Simulation summary

monoclinic MgH2F4 (C2/m); r2SCAN+rVV10; volumetric mass density 2.57 g cm⁻³; energy relative to the most stable decomposition products 19 meV per atom; cohesive energy of the solid 4.03 eV per atom
monoclinic Ni2SiAs (P2_1/m); PBE; G 42 GPa; Young's modulus of elasticity 114 GPa
rhombohedral Tl2Pb2Se3 (R-3m), spin-restricted; r2SCAN+rVV10; formation energy -0.56 eV per atom
trigonal K3LuBr6 (P-31c); r2SCAN+rVV10; mean atomic volume 37.7 Å³/atom